Computed values

RPBE//rev-vdW-DF2 gives the C2/Ru(10-15) adsorption system (remark: the same calculation in rev-vdW-DF2 missed its lab check) a formation energy (reference species: CH4(g), H2(g)) of 2.64 eV.